Simulation summary

According to PBEsol, PbZn3Se2Te2 in Pm, #6 has a B0 of 40 GPa.
According to PBEsol, MgLuScIn in F-43m, #216 has a B0 of 63 GPa.